First-principles data

When a surface O atom (bonded to H and Si, and to Hf of the adsorbate; 0.1 Å above the adsorbate-free surface's top heavy atom; one of 2 alike) beside intact adsorbed HfF4 on α-cristobalite SiO₂(101) with 4.9 Q³ silanols/nm² (coverage 0.61 × 10¹⁴ cm⁻²) is calculated with r²SCAN ΔSCF on r²SCAN+rVV10 geometries (remark: its lab check passed, but had no case like this), the O 1s XPS binding energy referred to the vacuum level of the surface before adsorption and calibrated to a single measured peak is 539.70 eV, the XPS chemical shift of O 1s from the substrate component is 1.73 eV, the O 1s initial-state shift vs. the substrate line is 1.22 eV and the final-state (screening) contribution to the O 1s binding energy shift from the substrate line is 0.51 eV.